Computed values

Calculations on monoclinic Cu2Co in C2/m with PBEsol yield a density of states within about 0.2 eV of the Fermi energy of 0.987 states/eV per atom, a spin polarisation of the electronic states near the Fermi level of -68.02 %, a Hill-averaged shear modulus GH of 67.31 GPa, a polycrystalline Young's modulus (Hill) of 179.8 GPa, a highest spin moment of any atom of 1.583 μB and a Voigt-Reuss-Hill Poisson ratio ν_VRH of 0.335.

Calculations on HfP2 in P6/mmm with RPA@r2SCAN yield an enthalpy of formation of -0.11 eV/atom.

Calculations on cubic Hf4N in Pm-3m (-2.25% uniaxial strain along [001]) with PBEsol yield a density of states within about 0.2 eV of the Fermi energy of 0.850 states/eV per atom, an energy relative to the unstrained structure of 5.688 meV per atom and a σ (uniaxial, tension positive) of -4.704 GPa.

With MS2, we obtain for hexagonal IrCaP in P-6m2 (remark: doubtful: it includes the strain energy of another functional's geometry) an enthalpy of formation of -0.71 eV/atom.

Calculations on orthorhombic Au2PdTi in Pmmn with LDA yield a density of states within about 0.2 eV of the Fermi energy of 0.633 states/eV per atom.

With mBEEF, we obtain for monoclinic Pt4Pd4Zr in Cm a density of states within about 0.4 eV of the Fermi energy of 0.854 states/eV per atom.

With r2SCAN+D3(BJ)-ATM+SOC, we obtain for orthorhombic RhYC2 in Amm2 (-1% uniaxial strain along [010]) (remark: doubtful) an average vF of 3.630 10⁵ m/s.

Calculations on tetragonal Co2YP2 in I4/mmm with HSE06 yield an enthalpy of formation of -1.03 eV/atom.

Calculations on rhombohedral AlIn2Y2N5 in R-3m with LMBJ yield a me* of 0.53 m_e.

Calculations on rhombohedral La4Ba2SO7 in R3m with DD-RSH-CAM yield a calculated band gap of 5.71 eV.

With r2SCAN, we obtain for rhombohedral Mg6SeTe5 in R3 (+1% biaxial strain in the (10-10) plane) an energy relative to the unstrained structure of 1.221 meV per atom and an avg. in-plane stress (+ = tension) of 0.607 GPa.

Calculations on wurtzite CdS in P63mc (+1% uniaxial strain along [11-20]) with PET-OMAD-S (machine-learned potential) yield an orientation-averaged phonon thermal conductivity at 300 K of 15.00 W/(m·K), a 300 K lattice thermal conductivity (LTC) transverse to the c axis of 14.33 W/(m·K), a lattice thermal conductivity in the c direction at 300 K of 16.35 W/(m·K) and a mean κ_lat of the monoisotopic crystal at T = 300 K of 15.79 W/(m·K). When unstrained CdS (P63mc) is measured, the thermal conductivity is 15.9 W/(m K) (287 K). When unstrained CdS (greenockite, P63mc) is measured, the thermal conductivity is 14 W/(m K) (in the basal plane). When unstrained CdS (wurtzite, P63mc) is measured, the thermal conductivity is 0.2 W/(cm K), or 20 W/(m K) (along c).

Calculations on orthorhombic BiCa2Sb2 in Immm (+2.4% biaxial strain in the (100) plane) with PBEsol yield a density of states within about 0.2 eV of the Fermi energy of 0.432 states/eV per atom, an energy relative to the unstrained structure of 6.016 meV per atom and an avg. in-plane stress (+ = tension) of 1.321 GPa.

Calculations on Ga4AsSb3 in R3m with LDA yield a volume per atom of 26.4 Å3/atom.

With PET-OMat-S (machine-learned potential), we obtain for SrMg5 in P6/mmm an elastic stiffness c44 of 18.35 GPa, a Voigt-Reuss-Hill Poisson ratio ν_VRH of 0.245, a longitudinal acoustic velocity (polycrystalline average) of 5.051 km s⁻¹, a transverse acoustic velocity vT in polycrystalline form of 2.934 km s⁻¹ and an elastic-constant Debye temperature TD of 320.1 K.

With MACE-MPA-0 (machine-learned potential), we obtain for MoW5Pt2 in C2/m an enthalpy of formation of 0.05 eV/atom.

Calculations on BaAsF in Cmcm with r2SCAN yield a longest F bond length in the first coordination shell of 2.660 Å.

Calculations on MnAgZnIn in P4mm (-1.5% uniaxial strain along [110]) with LDA (remark: doubtful) yield a spin polarisation of the electronic states near the Fermi level of -42.02 %.

With r2SCAN+D3(BJ), we obtain for tetragonal Na2CsSbO4 in I-42m (remark: without LO-TO splitting) an ω_max(Γ) of 721 cm⁻¹.

Calculations on monoclinic Ca2N2F in C2/c with HSE06 yield a volume per atom of 14.8 Å3/atom.

With r2SCAN, we obtain for tetragonal SnZn2SrGe in I4mm a calculated band gap of 0.00 eV.

With r2SCAN+D3(BJ), we obtain for rhombohedral AgCaSeCl in R-3m a volume per atom of 24.2 Å3/atom.

With r2SCAN, we obtain for orthorhombic Au2Nb in Cmcm an enthalpy of formation of -0.12 eV/atom.

With HSE06, we obtain for rhombohedral ordered Rb1.5Na1.5As in R-3m an enthalpy of formation of -0.35 eV/atom.